Computed values

Crystal & Symmetry & Method & Calculated band gap [eV] \\
\hline
orthorhombic LaAmZr$_{2}$O$_{7}$ & Imma & HSE06 hybrid DFT & 3.24 \\